Relaxed structures from a DFT study of W on C's site at the 30° Shockley partial in C (Fd-3m)

They can include metastable forms and reference structures, such as a clean host or a free molecule. Learned potentials proposed many of the starting structures, and made any amorphous part.

The defect in the dipole's cell (C575W, charge -2), relaxed in r2SCAN:
576
Lattice="13.4648 -12.3769 0.6472 12.7765 12.3769 -0.4994 0 0 10.0687" pbc="T T T"
C 7.855 5.909 -0.184
C 10.814 3.848 -0.059
C 16.619 4.384 -0.064
C 12.256 5.907 -0.058
C 16.609 5.916 -0.08
C 9.331 6.418 -0.119
C 13.71 6.422 -0.051
C 18.053 6.437 -0.122
C 9.346 7.962 -0.111
C 10.817 8.484 -0.056
C 9.403 1.78 -0.024
C 13.775 1.799 0.018
C 10.849 2.307 -0.017
C 15.211 2.32 0
C 15.18 3.86 -0.036
C 12.267 4.366 -0.045
C 13.719 7.962 -0.04
C 15.17 8.472 -0.046
C 10.854 10.035 -0.014
C 15.195 10.011 -0.012
C 12.331 10.548 0.02
C 8.117 -0.293 0.133
C 12.398 -0.262 0.088
C 9.508 0.236 0.077
C 13.83 0.255 0.071
C 8.142 -1.853 0.207
C 16.84 -1.789 0.178
C 6.735 -3.939 0.314
C 6.735 -2.454 0.303
C 19.791 -2.367 0.331
C 5.279 -4.426 0.376
C 19.809 -3.894 0.361
C 21.352 -2.124 0.495
C 3.853 -1.858 0.465
W 21.144 -0.282 0.543
C 3.889 -0.281 0.555
C 2.511 0.251 0.617
C 2.632 1.815 0.736
C 25.89 -0.258 0.755
C 24.475 0.275 0.777
C 4.131 2.315 0.8
C 4.161 3.859 0.86
C 21.671 2.395 1.015
C 21.681 3.919 1.014
C 5.642 4.353 0.974
C 7.118 6.433 1.041
C 8.608 3.838 1.136
C 18.778 4.436 1.135
C 18.775 5.946 1.119
C 6.028 -0.436 1.2
C 7.184 1.743 1.153
C 20.192 1.961 1.2
C 8.639 2.292 1.185
C 17.364 2.349 1.233
C 13.002 3.853 1.226
C 17.343 3.887 1.19
C 10.072 4.36 1.176
C 14.448 4.371 1.22
C 10.064 5.905 1.161
C 14.436 5.909 1.206
C 11.527 6.422 1.193
C 15.883 6.425 1.189
C 11.538 7.968 1.206
C 15.888 7.957 1.194
C 13.001 8.48 1.226
C 14.566 -0.256 1.344
C 11.657 0.25 1.336
C 15.987 0.266 1.329
C 11.593 1.793 1.268
C 15.939 1.814 1.268
C 13.035 2.312 1.263
C 13.036 10.024 1.265
C 14.495 10.538 1.272
C 11.757 -10.531 1.377
C 13.212 -10.023 1.381
C 13.244 -8.48 1.426
C 14.704 -7.973 1.443
C 13.234 -3.858 1.442
C 13.199 -2.318 1.411
C 10.288 -1.815 1.419
C 14.639 -1.801 1.405
C 10.227 -0.272 1.361
C 18.823 -0.184 1.4
C 7.348 0.202 1.351
C 10.354 -7.952 1.472
C 10.354 -6.422 1.482
C 14.713 -6.43 1.464
C 11.802 -5.909 1.461
C 16.174 -5.923 1.495
C 11.789 -4.373 1.452
C 16.164 -4.374 1.487
C 8.886 -3.879 1.498
C 17.625 -3.859 1.526
C 8.861 -2.344 1.465
C 17.594 -2.306 1.485
C 6.01 -1.907 1.55
C 19.061 -1.77 1.528
C 19.114 -6.463 1.616
C 7.454 -5.928 1.567
C 7.45 -4.412 1.56
C 20.586 -4.388 1.682
C 4.556 -3.912 1.658
C 4.573 -2.39 1.67
C 22.084 -3.897 1.797
C 22.105 -2.349 1.826
C 4.741 0.213 1.79
C 20.017 0.555 1.771
C 23.593 -1.805 1.89
C 1.792 -0.27 1.855
C 0.378 0.26 1.887
C 23.706 -0.227 2.012
C 22.334 0.39 2.139
C 4.867 1.764 2.055
C 22.392 1.901 2.229
C 6.387 2.245 2.301
C 6.385 3.819 2.283
C 20.955 4.44 2.306
C 7.857 5.91 2.336
C 19.482 2.51 2.431
C 19.486 3.978 2.389
C 7.859 4.349 2.354
C 16.607 5.921 2.439
C 9.331 6.42 2.402
C 18.051 6.446 2.398
C 9.343 7.968 2.415
C 9.395 1.779 2.496
C 13.773 1.801 2.537
C 18.067 1.867 2.507
C 10.846 2.305 2.502
C 15.205 2.323 2.52
C 10.813 3.847 2.459
C 15.177 3.863 2.483
C 12.267 4.366 2.473
C 16.616 4.39 2.456
C 12.256 5.908 2.459
C 13.711 6.423 2.466
C 13.721 7.964 2.477
C 10.815 8.488 2.461
C 15.175 8.475 2.47
C 10.848 10.039 2.502
C 15.207 10.016 2.502
C 12.326 10.549 2.536
C 13.919 -10.548 2.623
C 15.39 -10.035 2.649
C 12.4 -0.261 2.605
C 16.685 -0.245 2.625
C 9.469 0.238 2.607
C 13.826 0.256 2.59
C 18.053 0.28 2.606
C 11.054 -9.992 2.675
C 11.076 -8.462 2.71
C 15.426 -8.492 2.702
C 12.524 -7.958 2.698
C 12.53 -6.422 2.714
C 13.982 -5.912 2.718
C 9.617 -4.383 2.745
C 13.97 -4.373 2.711
C 11.056 -3.863 2.712
C 15.42 -3.859 2.724
C 11.025 -2.325 2.68
C 15.382 -2.318 2.689
C 8.12 -1.834 2.729
C 12.459 -1.805 2.658
C 16.822 -1.792 2.701
C 8.026 -0.301 2.661
C 16.899 -7.99 2.752
C 8.182 -6.426 2.802
C 16.91 -6.438 2.772
C 9.628 -5.911 2.756
C 18.381 -5.928 2.838
C 18.378 -4.364 2.823
C 6.716 -3.894 2.836
C 6.702 -2.351 2.825
C 5.274 -4.412 2.896
C 19.855 -3.837 2.89
C 19.852 -2.254 2.868
C 3.888 -1.857 2.979
C 21.382 -1.755 3.073
C 3.994 -0.301 3.06
C 2.558 0.246 3.115
C 2.644 1.811 3.247
C 25.878 -0.259 3.27
C 21.561 -0.172 3.324
C 24.464 0.272 3.299
C 20.201 0.498 3.295
C 4.137 2.309 3.312
C 4.165 3.86 3.374
C 21.673 2.431 3.518
C 21.683 3.937 3.538
C 5.646 4.355 3.489
C 20.23 1.967 3.617
C 18.772 5.952 3.645
C 7.122 6.443 3.555
C 7.163 1.735 3.68
C 8.633 2.286 3.705
C 8.605 3.835 3.654
C 13.003 3.853 3.744
C 17.34 3.892 3.714
C 10.071 4.358 3.693
C 14.447 4.371 3.738
C 18.773 4.447 3.662
C 10.063 5.904 3.677
C 14.436 5.909 3.724
C 11.527 6.422 3.709
C 15.882 6.425 3.708
C 11.539 7.969 3.721
C 15.887 7.955 3.714
C 13.003 8.48 3.742
C 18.918 -0.187 3.829
C 11.66 0.25 3.847
C 11.595 1.793 3.785
C 15.933 1.815 3.792
C 13.035 2.312 3.781
C 17.356 2.354 3.756
C 13.038 10.024 3.778
C 14.498 10.538 3.784
C 11.755 -10.535 3.897
C 13.21 -10.023 3.899
C 13.242 -8.48 3.944
C 13.197 -2.319 3.93
C 10.289 -1.815 3.932
C 14.635 -1.801 3.925
C 10.234 -0.271 3.87
C 14.556 -0.255 3.872
C 7.273 0.2 3.935
C 15.97 0.265 3.858
C 14.703 -7.972 3.961
C 10.353 -7.945 3.991
C 10.356 -6.418 4.001
C 14.714 -6.428 3.981
C 11.802 -5.908 3.979
C 16.177 -5.917 4.012
C 11.788 -4.373 3.971
C 16.168 -4.369 4.004
C 8.887 -3.879 4.01
C 13.233 -3.858 3.961
C 17.633 -3.845 4.042
C 8.863 -2.344 3.978
C 17.601 -2.291 3.999
C 19.071 -1.734 4.029
C 19.119 -6.454 4.132
C 7.453 -5.925 4.078
C 7.45 -4.411 4.068
C 20.595 -4.365 4.194
C 4.552 -3.915 4.183
C 4.564 -2.398 4.207
C 5.985 -1.904 4.16
C 22.078 -3.867 4.298
C 22.108 -2.31 4.349
C 23.606 -1.812 4.417
C 1.801 -0.271 4.359
C 4.665 0.219 4.372
C 0.382 0.259 4.391
C 5.974 -0.433 4.522
C 23.713 -0.245 4.535
C 22.292 0.293 4.596
C 4.847 1.774 4.583
C 22.367 1.861 4.714
C 6.38 2.257 4.82
C 6.383 3.824 4.8
C 20.956 4.434 4.822
C 7.857 5.914 4.849
C 19.522 2.411 4.91
C 19.505 3.927 4.89
C 7.859 4.352 4.869
C 9.33 6.425 4.912
C 18.051 6.44 4.92
C 9.341 7.98 4.923
C 9.403 1.779 5.01
C 18.109 1.844 5.003
C 10.849 2.306 5.018
C 15.207 2.322 5.04
C 10.815 3.845 4.975
C 15.178 3.862 5.003
C 12.268 4.365 4.99
C 16.617 4.387 4.976
C 12.258 5.906 4.976
C 16.607 5.918 4.959
C 13.711 6.421 4.983
C 13.72 7.961 4.993
C 10.818 8.487 4.976
C 15.171 8.472 4.988
C 10.858 10.032 5.021
C 15.196 10.011 5.02
C 13.922 -10.549 5.136
C 12.395 -0.262 5.127
C 16.744 -0.238 5.114
C 9.509 0.236 5.112
C 13.824 0.256 5.113
C 18.171 0.293 5.078
C 13.773 1.8 5.057
C 12.334 10.546 5.051
C 11.042 -10.014 5.184
C 15.393 -10.036 5.163
C 11.068 -8.473 5.225
C 15.428 -8.492 5.217
C 12.521 -7.964 5.215
C 12.529 -6.425 5.232
C 13.983 -5.913 5.235
C 13.971 -4.371 5.228
C 11.055 -3.862 5.23
C 15.425 -3.856 5.24
C 11.022 -2.324 5.198
C 15.389 -2.313 5.204
C 8.143 -1.853 5.242
C 12.456 -1.805 5.177
C 16.838 -1.783 5.211
C 8.118 -0.293 5.168
C 16.901 -7.99 5.267
C 8.179 -6.425 5.321
C 16.912 -6.437 5.287
C 9.626 -5.912 5.274
C 9.615 -4.382 5.263
C 18.381 -4.36 5.337
C 6.735 -2.453 5.339
C 18.383 -5.925 5.353
C 5.278 -4.423 5.416
C 6.735 -3.937 5.351
C 19.856 -3.828 5.402
C 19.859 -2.248 5.386
C 3.854 -1.858 5.498
C 21.388 -1.769 5.604
C 3.892 -0.281 5.586
C 2.516 0.251 5.646
C 25.889 -0.262 5.78
C 21.531 -0.213 5.82
C 24.467 0.266 5.81
C 2.636 1.816 5.768
C 4.133 2.317 5.832
C 4.163 3.862 5.893
C 21.671 2.389 6.018
C 21.681 3.913 6.046
C 5.644 4.356 6.006
C 20.249 0.414 6.092
C 20.248 1.873 6.129
C 7.121 6.441 6.069
C 6.028 -0.436 6.235
C 7.184 1.742 6.187
C 8.639 2.291 6.219
C 8.608 3.837 6.168
C 17.352 3.878 6.227
C 10.073 4.356 6.205
C 18.788 4.413 6.171
C 10.066 5.898 6.188
C 14.437 5.909 6.242
C 18.78 5.934 6.16
C 11.529 6.419 6.224
C 15.884 6.425 6.226
C 11.542 7.964 6.237
C 15.889 7.957 6.23
C 11.594 1.792 6.305
C 15.953 1.811 6.304
C 13.036 2.312 6.3
C 17.383 2.339 6.265
C 13.003 3.853 6.262
C 14.449 4.371 6.256
C 13.005 8.477 6.258
C 13.043 10.02 6.297
C 14.5 10.537 6.303
C 11.754 -10.541 6.409
C 13.212 -10.027 6.412
C 13.2 -2.318 6.446
C 14.642 -1.8 6.44
C 10.227 -0.273 6.398
C 14.579 -0.256 6.383
C 18.963 -0.203 6.35
C 7.348 0.202 6.385
C 11.657 0.25 6.373
C 16.012 0.266 6.363
C 13.242 -8.483 6.46
C 10.35 -7.957 6.506
C 14.704 -7.973 6.477
C 10.354 -6.425 6.517
C 14.714 -6.429 6.497
C 11.801 -5.911 6.495
C 16.177 -5.918 6.528
C 11.788 -4.374 6.487
C 16.169 -4.369 6.519
C 8.886 -3.88 6.534
C 13.234 -3.858 6.477
C 8.861 -2.344 6.501
C 17.606 -2.293 6.512
C 10.288 -1.815 6.455
C 19.072 -1.742 6.544
C 19.118 -6.455 6.647
C 7.454 -5.93 6.604
C 7.449 -4.413 6.596
C 17.633 -3.846 6.557
C 6.01 -1.907 6.585
C 20.595 -4.368 6.707
C 4.556 -3.912 6.695
C 4.573 -2.39 6.706
C 22.082 -3.879 6.81
C 4.742 0.214 6.823
C 22.115 -2.325 6.86
C 23.619 -1.82 6.933
C 1.802 -0.271 6.88
C 0.395 0.257 6.91
C 23.746 -0.254 7.049
C 22.331 0.28 7.065
C 4.867 1.764 7.088
C 22.378 1.85 7.213
C 6.386 2.245 7.333
C 6.385 3.818 7.315
C 20.96 4.42 7.334
C 19.534 2.385 7.434
C 19.514 3.905 7.41
C 7.858 4.347 7.384
C 7.857 5.905 7.363
C 9.335 6.408 7.42
C 18.056 6.436 7.433
C 9.35 7.942 7.425
C 9.395 1.779 7.53
C 18.122 1.831 7.524
C 10.846 2.305 7.536
C 10.813 3.846 7.492
C 15.183 3.86 7.517
C 12.267 4.365 7.507
C 16.623 4.382 7.489
C 12.257 5.907 7.493
C 16.611 5.916 7.473
C 13.712 6.422 7.501
C 13.722 7.963 7.511
C 10.822 8.475 7.49
C 15.175 8.475 7.505
C 10.863 10.022 7.537
C 15.208 10.016 7.536
C 12.405 -0.262 7.641
C 16.763 -0.243 7.639
C 9.469 0.238 7.642
C 13.838 0.256 7.625
C 18.189 0.283 7.603
C 13.78 1.799 7.571
C 15.216 2.319 7.553
C 12.34 10.542 7.566
C 13.927 -10.549 7.652
C 11.049 -10.019 7.697
C 15.393 -10.035 7.68
C 11.07 -8.476 7.74
C 15.427 -8.492 7.734
C 12.522 -7.965 7.73
C 12.529 -6.425 7.747
C 13.971 -4.372 7.744
C 11.056 -3.864 7.746
C 11.026 -2.325 7.714
C 15.391 -2.313 7.719
C 12.461 -1.805 7.692
C 16.839 -1.788 7.727
C 8.026 -0.301 7.696
C 16.9 -7.99 7.784
C 8.181 -6.438 7.835
C 16.911 -6.438 7.804
C 9.627 -5.917 7.789
C 13.983 -5.914 7.751
C 9.617 -4.386 7.779
C 15.424 -3.857 7.756
C 8.119 -1.835 7.763
C 18.381 -5.929 7.868
C 5.276 -4.416 7.931
C 18.378 -4.365 7.852
C 6.716 -3.896 7.871
C 19.855 -3.84 7.916
C 6.702 -2.352 7.86
C 19.858 -2.259 7.897
C 3.888 -1.857 8.014
C 21.403 -1.795 8.105
C 3.995 -0.301 8.094
C 2.559 0.246 8.148
C 25.915 -0.264 8.286
C 21.601 -0.215 8.283
C 24.527 0.26 8.31
C 2.645 1.81 8.281
C 4.136 2.307 8.345
C 4.164 3.856 8.407
C 21.683 2.403 8.535
C 5.643 4.35 8.521
C 21.685 3.918 8.56
C 7.117 6.428 8.584
C 7.162 1.735 8.714
C 20.26 1.893 8.681
C 8.632 2.286 8.739
C 8.604 3.835 8.687
C 17.352 3.876 8.742
C 10.071 4.357 8.726
C 18.789 4.409 8.687
C 10.064 5.901 8.709
C 18.781 5.931 8.672
C 11.528 6.42 8.744
C 15.883 6.423 8.741
C 15.887 7.954 8.748
C 20.316 0.419 8.844
C 11.596 1.793 8.818
C 15.953 1.81 8.819
C 13.037 2.312 8.814
C 17.381 2.338 8.781
C 13.004 3.853 8.778
C 14.449 4.37 8.771
C 14.437 5.908 8.758
C 11.54 7.965 8.756
C 13.003 8.479 8.777
C 13.041 10.024 8.814
C 14.5 10.538 8.82
C 11.774 -10.539 8.92
C 13.218 -10.023 8.927
C 10.235 -0.271 8.904
C 14.579 -0.256 8.899
C 18.954 -0.209 8.894
C 11.661 0.25 8.88
C 16.012 0.264 8.88
C 13.245 -8.48 8.976
C 10.354 -7.953 9.022
C 14.704 -7.972 8.994
C 10.355 -6.423 9.033
C 14.713 -6.429 9.014
C 11.802 -5.91 9.012
C 16.175 -5.922 9.045
C 11.789 -4.374 9.004
C 16.165 -4.374 9.035
C 8.887 -3.881 9.044
C 13.235 -3.858 8.994
C 8.863 -2.345 9.012
C 13.201 -2.318 8.963
C 17.597 -2.304 9.026
C 10.29 -1.816 8.965
C 14.643 -1.8 8.957
C 7.272 0.201 8.97
C 7.455 -5.935 9.109
C 7.45 -4.415 9.101
C 17.625 -3.859 9.073
C 19.058 -1.775 9.061
C 19.113 -6.465 9.163
C 20.587 -4.396 9.217
C 4.552 -3.916 9.215
C 4.563 -2.398 9.241
C 5.984 -1.904 9.195
C 22.096 -3.933 9.294
C 22.118 -2.423 9.341
C 23.619 -1.83 9.443
C 1.804 -0.271 9.396
C 4.662 0.219 9.408
C 0.39 0.259 9.426
C 22.512 0.375 9.443
C 23.802 -0.247 9.534
C 5.973 -0.433 9.557
C 4.845 1.773 9.618
C 22.427 1.872 9.704
C 6.381 3.822 9.835
C 6.379 2.257 9.855
C 19.508 3.917 9.935
C 7.858 4.35 9.904
C 20.958 4.423 9.854
C 18.107 1.841 10.045
C 19.518 2.394 9.975
C 18.172 0.299 10.136
C 13.924 -10.549 10.169
C 11.069 -9.991 10.211
C 15.392 -10.038 10.198
C 12.527 -7.957 10.248
C 11.023 -2.324 10.231
C 15.391 -2.314 10.238
C 12.458 -1.805 10.209
C 16.75 -0.241 10.159
C 11.08 -8.463 10.257
C 15.426 -8.496 10.251
C 16.896 -7.997 10.301
C 12.532 -6.421 10.265
C 16.905 -6.45 10.321
C 9.626 -5.915 10.306
C 13.984 -5.912 10.269
C 9.615 -4.384 10.296
C 13.972 -4.371 10.262
C 11.055 -3.863 10.263
C 15.425 -3.857 10.274
C 8.18 -6.431 10.352
C 18.368 -5.947 10.387
C 18.359 -4.4 10.371
